formula, space group, case, functional, remark, result
MoNiCuAl, No. 99, +1% biaxial strain parallel to (100), GGA-PBEsol, -, average DOS within approximately ±0.2 eV of the Fermi level 0.511 states/eV per atom; avg. Fermi velocity v_F 4.744 10⁵ m/s; strain energy per atom 2.096 meV/atom; mean biaxial stress (tension positive) 2.775 GPa
MnCoGe, No. 194, -, v2-sregTM, -, calculated energy gap 0.00 eV
Cd4S2SeTe, P3m1, "-3% uniaxial strain along [0001], other dimensions held", GGA-PBEsol, without LO-TO splitting, top zone-centre optical mode 295 1/cm
Ba2CoCuN2, No. 47, -, r²SCAN, -, V/N 19.2 A^3/atom
MoAs2, Cmc21, "+2% biaxial strain in the (001) plane, other dimensions held", AM05, -, average DOS within approximately ±0.2 eV of the Fermi level 0.225 states/eV per atom
Cs3K3Bi2, No. 156, using the Cs3Rb3Bi2 cell parameters, GGA-PBEsol, -, calculated energy gap 0.00 eV
MnCo2B4, No. 71, -, GGA-PBEsol, -, formation energy -0.41 eV per atom
Ba2CoZnO2S2, No. 156, using the Sr2CoZnO2S2 cell parameters, B3PW91, -, calculated energy gap 2.90 eV